DFT results

Q: What does r²SCAN give for orthorhombic NiSi (No. 62) (isostructural with MnP, b axis shortest and c longest, compressed in the [100] direction and otherwise free to deform)?
A: The lateral strain ε_lat parallel to [010] at 12% axial shortening is 7.3 %, the lateral strain ε_lat parallel to [010] at 12.5% axial shortening is 7.5 %, the lateral strain ε_lat parallel to [010] at 12.8% axial shortening is 7.5 %, the lateral strain ε_lat parallel to [010] at 13% axial shortening is 6.7 % and the lateral strain ε_lat parallel to [010] at 14% axial shortening is 6.4 %.

Task: estimate the HISS result for a Si dangling bond (backed by two Si and one O) near the interface of SiO2 on Si(001) under 1.5% biaxial tension (0.7 Å into the Si from interface 2, total charge 0, reaction: Si• + H2 → Si-H + H) (remark: one path at one site in one model; the released atom ends up bonded, not free; the same calculation in HSE06 missed its lab check).
Answer: ETS − EIS 0.67 eV

Q: What does r2SCAN-D4/SMD//B3LYP-D4 give for the aqueous Si(OH)3-OSiH3 + OH⁻ reaction (Si–O cleavage, SiO2 cluster model) (1 further explicit water, etchant at 1 mol/L, associative path) (remark: this method missed its lab check; with so few waters the separated reactants lie too high, so the etchant seems too reactive)?
A: The Gibbs energy change ΔG for forming the prereaction complex from the separated reactants at 25 °C is -36.3 kJ mol⁻¹, the G(TS1) − G(separated reactants) for Si–O bond formation with H transfer at 25 °C is 13.1 kJ mol⁻¹, the free energy of the adduct intermediate relative to the isolated reactants at 25 °C is -24.4 kJ mol⁻¹, the Gibbs free energy of TS2 (Si–O bond cleavage) relative to the separated reactants at 25 °C is -4.1 kJ mol⁻¹ and the ΔG of the product complex vs. separated reactants (25 °C) is -43.0 kJ mol⁻¹.

Task: estimate the r2SCAN ΔSCF result for an O atom (neighbours Ga at 1.89 Å (which has 5 O), Zn at 2.11 Å (5 O), In at 2.13 Å (6 O), In at 2.25 Å (6 O)) in amorphous InGaZnO4 generated with a cooling rate of 3 K/ps (no defects, quench #8) (remark: not checked against measurements; a learned potential made the glass).
Answer: XPS chemical shift ΔEb of the O 1s level relative to its mean in the defect-free film 0.20 eV

Task: estimate the r2SCAN+rVV10 result for the reaction N-H* + MoCl5 → N-MoCl4* + HCl at a full inhibitor layer of pinacolborane (bound by HBpin + H* → BC6H12O2* + H2; 1.7 per nm²) on amorphous Si3N4 with 4.3 NH2 and 4.3 NH per nm² (1.16 nm² cell) (remark: not checked against measurements; its edge-sharing tetrahedra may be unusually reactive; one patch of a glass that a learned potential made; other bonds change too; the slab has a lower form).
Answer: energy of the adsorbed products relative to the separated reactants -0.98 eV and reaction energy from the separated reactants to the separated products -0.31 eV

Task: estimate the PBE0-D3(BJ) result for the gas-phase reaction Ni(CO)3(thf) → Ni(CO)2(thf) + CO (thf: tetrahydrofuran).
Answer: initial-state Ni-C bond length for the ligand that is lost 1.779 angstrom, Wiberg-Mayer bond order to the leaving group (total) 0.72, inverse compliance constant of the breaking bond 245 N/m, Bader charge of the leaving ligand in the reactant -0.19 e and vertical electronic dissociation energy (unrelaxed fragments) 180 kJ mol⁻¹

Task: estimate the rev-vdW-DF2//r2SCAN+rVV10 result for the reaction BuSH → SBu* + H* (by S-H scission, opening one of the surface's Si-O bonds; BuSH = butanethiol) on α-cristobalite SiO2(101) with 4.9 NH2 per nm² (1.63 nm² cell) (remark: not checked against measurements; the slab has a lower form; the surface is metastable, as it has a lower form).
Answer: energy of the adsorbed products relative to the separated reactants 1.26 eV

Q: What does r2SCAN on HSE06 geometries give for substitutional silver neighboring hydrogen at an interstitial site in diamond cubic Si (No. 227) (charge +1, spin 1/2, about C1 symmetry, nucleus: Si with 4 Si at 2.36 to 2.37 Å, 3.76 Å from the atom with the most spin)?
A: The net spin within the atom's Voronoi cell is 0.032 electrons.

Task: estimate the RPBE on rescaled PBEsol geometries result for cadmium as a solute on the (111) face of cubic Ni (No. 225) (stepped (557) surface, unreconstructed, close-packed {100}-faceted steps, 12.0 Å terraces, Cd spacing 7.3 Å along the step, referenced to substitutional Cd on a mid-terrace top-layer Ni site) (remark: not checked against measurements).
Answer: site energy for substitution of a step-edge Ni atom -0.31 eV, relative energy of the solute on a first-layer Ni lattice site at the base of the step 0.36 eV, site energy as a step-attached adatom (extra Ni atom referenced to the bulk) -0.38 eV and energy of the terrace adatom site, with the extra Ni atom at its bulk chemical potential 0.03 eV

Task: estimate the LDA on r2SCAN+rVV10 geometries result for Al_Hf at the head-to-tail 90° (011) DW in o-HfO2 (Pca21) (b↔c twin, twin operation (a,c,b), charge state -1, defect at (0.5, 0.5, 0) in the nonpolar parent cell, wall area 74 Å² per defect, O atoms remain in their cation tetrahedra during wall motion) (remark: not checked against measurements).
Answer: domain-wall motion barrier without the defect, for the same wall area 0.088 eV

Task: estimate the r²SCAN result for fluorine replacing nitrogen neighboring magnesium replacing gallium in wurtzite GaN (No. 186) (charge state +1) (remark: such values missed their lab check, which had only other elements).
Answer: initial-state Ga 2p core-level binding-energy shift relative to the perfect crystal, averaged over 2 atoms 2.7 Å from the defect center 1.25 eV, initial-state Ga 2p core-level shift ΔEB with respect to the perfect crystal for the atom at 2.8 Å from the defect centre 1.25 eV, initial-state Ga 2p core-level binding-energy shift relative to the perfect crystal, averaged over 2 atoms 3.8 Å from the defect center 0.09 eV and initial-state Ga 2p core-level binding-energy shift relative to the perfect crystal, averaged over 2 atoms 4.0 Å from the defect center 0.08 eV

Task: estimate the r2SCAN-D4//ωB97X-D3(BJ) result for the gas-phase dissociative ionization e⁻ + GaMe(NH3) → Ga(NH3)⁺ + CH3 + 2 e⁻ (remark: not checked against measurements).
Answer: reaction threshold energy from thermochemistry at 0 K 7.54 eV

Task: estimate the r2SCAN ΔSCF on r2SCAN+rVV10 geometries result for an F atom (in C4HF5; bonded to C; F-C 1.39 Å; one of 3 alike) of reacted hexafluorobutadiene (split into C4HF5 (with H from the slab, on N) and F (with no bond to the surface)) on AlN(0001) surface with 3/4 of the topmost Al atoms terminated by NH2 and the remaining 1/4 by NH3 (surface coverage 1.00 nm⁻²) (remark: its lab check passed, but had no case like this; the slab has an unscreened polarization field; the slab's own field lowers the top's lines by roughly 0.55 eV against the substrate's; other products may be lower).
Answer: F 1s core ionization energy (relative to the vacuum level of the surface with no adsorbate, calibrated using one experimental peak) 690.17 eV

Task: estimate the HSE06-D3(BJ)//r2SCAN+rVV10 result for the reaction [C5H7O2]* + Mo(MeCp)(CO)2(NO) → [C5H7O2]Mo(MeCp)(CO)(NO)* + CO (Mo(MeCp)(CO)2(NO) = dicarbonyl(methylcyclopentadienyl)(nitrosyl)molybdenum) at a full inhibitor layer of acetylacetone (enol) (bound by Hacac + OH* → C5H7O2* + H2O; 3.6 per nm²), less one molecule per cell, on amorphous Al2O3 with 7.2 OH per 100 Å² of surface (surface cell area 1.11 nm²) (remark: not checked against measurements; one patch of a glass that a learned potential made; the slab has a lower form).
Answer: energy of the adsorbed products relative to the separated reactants 1.50 eV and reaction energy from the separated reactants to the separated products 1.45 eV

Q: What does rev-vdW-DF2 give for MoI4* on Si-terminated t-MoSi2(112) (remark: some starts fell apart, so it may be short-lived)?
A: The ΔZPVE on adsorption is 0.01 eV, the net Bader charge of the adsorbate is -0.69 e, the ΔWF on adsorption, 1.24 nm² per adsorbate is 0.20 eV and the highest unscaled harmonic adsorbate frequency ω_max is 199 cm⁻¹.

Task: estimate the ωB97M-V//ωB97X-D3(BJ) result for gaseous W(N(CH3)2)Cl4.
Answer: spin multiplicity of the ground state 2